Calculated properties

Q: What does r2SCAN+rVV10 with HSE06 band edges give for Cu(111) on KCl(110) (rock salt structure)?
A: The Φ_Bn is 2.70 eV.